{"formula": "cubic RhSi(110) contact on orthorhombic GeSe(100), lattice match 2", "xc": "r²SCAN+rVV10 with HSE06 band edges", "remark": "this method failed a lab check: a barrier's change between two metals on one substrate", "n-type Schottky barrier height [eV]": 0.875, "p-type Schottky barrier height [eV]": 0.456}
{"formula": "fcc Co(100) on top of orthorhombic BaCO3(101)", "xc": "r²SCAN+rVV10", "shortest film–substrate distance [Å]": 2.12, "potential step due to the interface dipole [eV]": 1.71}